Hg2OCl (space group P-1), N substituting for O, 1 in 8 | DFT-PBEsol (remark: doubtful: this method may have relaxed the cell to another structure than the given one) | largest spin moment on one atom 0.469 μB
monoclinic Nb2TaV2Al (space group C2/m, no. 12) | hybrid DFT (HSE06) | calculated band gap 0.00 eV
CuBiS2 (space group Fdd2), (100) surface, 5.7 Å film | vdW-DF3-opt1 (remark: doubtful: it includes the strain energy of another functional's geometry) | surface energy 0.58 J/m2
tetragonal Ba2AuO4 (space group I4/mmm, no. 139), (001) surface plane, slab thickness = 19.3 Å | DFT (r2SCAN) | surface energy 0.56 J/m2